Calculated properties

With r²SCAN+rVV10, we obtain for the reaction P-O + HCl → P-Cl + H-O of one molecule with one P-O bond in glassy phosphosilicate network of composition Si32P4O74 with 0.125 P atoms per Si (reactant complex at one typical site, bond length 1.56 Å, attacked P bound to 4 O, leaving O bound to 1 P and 1 Si with a bond angle of 144°) (remark: the glass is a bond-switching model) a d(P–O) between the attacked and leaving atoms of 1.55 Å, a distance between the attacked P and the Cl of the molecule of 4.31 Å, a r(Cl_mol···H_transferred) of 1.31 Å and a distance between the leaving O and the transferred H of 4.30 Å.